TaTe4 (tantalum tetratelluride) [#15], Ir_Ta center, substitution level 1/6 / MACE-MPA-0+D3(BJ) (machine-learned potential) / substitution energy 2.25 eV
chalcopyrite zinc tin nitride, As_N center, substitution level 1/16 / r²SCAN / substitution energy 1.50 eV
Sr2AlBiO6 [P21/c], Sn substituting for Al, 1 in 4 / SG4 (remark: doubtful: it includes the strain energy of another functional's geometry) / substitution energy 2.98 eV
hafnium nickel arsenide (HfNi2As2) [#164], Co_Ni center, substitution level 1/12 / DFT-LDA (remark: doubtful: it includes the strain energy of another functional's geometry) / substitution energy 0.23 eV
Cr3C2 [Cmcm], Sb substituting for Cr (site 1 of 2), 1 in 18 / HSE / substitution energy 5.46 eV
Ca2Ta2O7 (calcium pyrotantalate) [#227], Ga_Ca center, substitution level 1/8 / SevenNet-l3i5 (machine-learned potential) / substitution energy 3.81 eV
beta-iron disilicide, Ni_Si center (site 2 of 2), substitution level 1/16 / MACE-MPA-0 (machine-learned potential) / substitution energy 0.74 eV
δ-Ni2Al3 [#164], Mo_Al center (6-fold site), substitution level 1/18 / mBEEF (remark: doubtful: it includes the strain energy of another functional's geometry) / substitution energy 3.02 eV
MgCd2HgS4 [Pm], Sb substituting for Mg, 1 in 4 / SevenNet-l3i5+D3(BJ) (machine-learned potential) / substitution energy 3.24 eV
strontium calcium lanthanum telluride (Sr2Ca3LaTe6) [#12], Ba_Sr center, substitution level 1/6 / GGA-PBEsol / substitution energy 0.02 eV
In2Ga2Al3Sb7 [Imm2], Cd substituting for Al (site 1 of 2), 1 in 6 / r2SCAN+D4 (remark: doubtful: it includes the strain energy of another functional's geometry) / substitution energy 0.72 eV
strontium molybdenum selenide (SrMo6Se8) [#148], P_Se center (3-fold site), substitution level 1/16 / DFT-LDA (remark: doubtful: it includes the strain energy of another functional's geometry) / substitution energy 1.07 eV